Simulation summary

DFT (LDA) gives HgCsBrI2(010) (P2_1/m) (13.4 Å thick) (remark: doubtful: it includes the strain energy of another functional's geometry) a γ_surf of 0.10 J/m².